NiRuSbO$_6$ in P$\bar{3}$1c by r²SCAN+U → rms thermal displacement of Ni atoms parallel to c at 298 K 0.073 Å, root-mean-square displacement of nickel perpendicular to the c axis at 298 K 0.070 Å, rms thermal displacement of Ru atoms parallel to c at 298 K 0.064 Å, root-mean-square displacement of ruthenium perpendicular to the c axis at 298 K 0.052 Å, rms thermal displacement of Sb atoms parallel to c at 298 K 0.069 Å, root-mean-square displacement of antimony perpendicular to the c axis at 298 K 0.055 Å
GeSiAsP in P3m1 by r²SCAN+rVV10 → rms thermal displacement of P atoms parallel to c at 298 K 0.121 Å, root-mean-square displacement of phosphorus perpendicular to the c axis at 298 K 0.085 Å
CsBiSiS$_4$ in P2$_1$/c by r²SCAN+rVV10 → rms displacement u$_{rms}$ of Si along [100] at T = 298 K 0.115 Å, rms displacement of Si along the b axis at 298 K 0.111 Å, rms thermal displacement of Si atoms parallel to c at 298 K 0.105 Å, rms displacement u$_{rms}$ of S along [100] at T = 298 K 0.128 Å, rms displacement of S along the b axis at 298 K 0.128 Å, rms thermal displacement of S atoms parallel to c at 298 K 0.125 Å
manganese orthostannate (Mn$_2$SnO$_4$) in Imma by r²SCAN+U → rms displacement u$_{rms}$ of Mn along [100] at T = 298 K 0.083 Å, rms displacement of Mn along the b axis at 298 K 0.080 Å, rms thermal displacement of Mn atoms parallel to c at 298 K 0.081 Å, rms displacement u$_{rms}$ of Sn along [100] at T = 298 K 0.071 Å, rms displacement of Sn along the b axis at 298 K 0.057 Å, rms thermal displacement of Sn atoms parallel to c at 298 K 0.064 Å
perchlorate of potash (KClO$_4$) in Pnma by r2SCAN → rms displacement u$_{rms}$ of K along [100] at T = 298 K 0.151 Å, rms displacement of K along the b axis at 298 K 0.192 Å, rms thermal displacement of K atoms parallel to c at 298 K 0.162 Å, rms displacement u$_{rms}$ of Cl along [100] at T = 298 K 0.139 Å, rms displacement of Cl along the b axis at 298 K 0.152 Å, rms thermal displacement of Cl atoms parallel to c at 298 K 0.132 Å
ZnScGaO$_4$ in Imma by r2SCAN → rms displacement u$_{rms}$ of Zn along [100] at T = 298 K 0.069 Å, rms displacement of Zn along the b axis at 298 K 0.081 Å, rms thermal displacement of Zn atoms parallel to c at 298 K 0.074 Å, rms displacement u$_{rms}$ of Sc along [100] at T = 298 K 0.073 Å, rms displacement of Sc along the b axis at 298 K 0.061 Å, rms thermal displacement of Sc atoms parallel to c at 298 K 0.071 Å
Mn$_2$VO$_6$ in P4$_2$/mnm by r²SCAN+U → rms thermal displacement of Mn atoms parallel to c at 298 K 0.048 Å, root-mean-square displacement of manganese perpendicular to the c axis at 298 K 0.052 Å, rms thermal displacement of V atoms parallel to c at 298 K 0.050 Å, root-mean-square displacement of vanadium perpendicular to the c axis at 298 K 0.060 Å, rms thermal displacement of O atoms parallel to c at 298 K 0.059 Å, root-mean-square displacement of oxygen perpendicular to the c axis at 298 K 0.070 Å
tetragonal DyPS4 in No. 142 by r2SCAN → rms thermal displacement of Dy atoms parallel to c at 298 K 0.091 Å, root-mean-square displacement of dysprosium perpendicular to the c axis at 298 K 0.101 Å, rms thermal displacement of P atoms parallel to c at 298 K 0.085 Å, root-mean-square displacement of phosphorus perpendicular to the c axis at 298 K 0.095 Å, rms thermal displacement of S atoms parallel to c at 298 K 0.106 Å, root-mean-square displacement of sulfur perpendicular to the c axis at 298 K 0.112 Å
AlSiS3 in P-31m by r²SCAN+rVV10 → rms thermal displacement of Al atoms parallel to c at 298 K 0.123 Å, root-mean-square displacement of aluminum perpendicular to the c axis at 298 K 0.084 Å, rms thermal displacement of Si atoms parallel to c at 298 K 0.107 Å, root-mean-square displacement of silicon perpendicular to the c axis at 298 K 0.077 Å, rms thermal displacement of S atoms parallel to c at 298 K 0.112 Å, root-mean-square displacement of sulfur perpendicular to the c axis at 298 K 0.082 Å
manganese hydrazinium sulfate (Mn(N$_2$H$_5$)$_2$(SO$_4$)$_2$) in P$\bar{1}$ by r²SCAN+U+rVV10 → rms displacement u$_{rms}$ of H along [100] at T = 298 K 0.182 Å, rms displacement of H along the b axis at 298 K 0.186 Å, rms thermal displacement of H atoms parallel to c at 298 K 0.187 Å, rms displacement u$_{rms}$ of S along [100] at T = 298 K 0.091 Å, rms displacement of S along the b axis at 298 K 0.105 Å, rms thermal displacement of S atoms parallel to c at 298 K 0.108 Å
NH4CdCl3-type rubidium triiodoplumbate by r²SCAN+rVV10 → rms displacement u$_{rms}$ of I along [100] at T = 298 K 0.169 Å, rms displacement of I along the b axis at 298 K 0.157 Å, rms thermal displacement of I atoms parallel to c at 298 K 0.173 Å
Ti2GeSi in P21/m by r2SCAN → rms displacement u$_{rms}$ of Ti along [100] at T = 298 K 0.064 Å, rms displacement of Ti along the b axis at 298 K 0.067 Å, rms thermal displacement of Ti atoms parallel to c at 298 K 0.065 Å, rms displacement u$_{rms}$ of Ge along [100] at T = 298 K 0.066 Å, rms displacement of Ge along the b axis at 298 K 0.062 Å, rms thermal displacement of Ge atoms parallel to c at 298 K 0.070 Å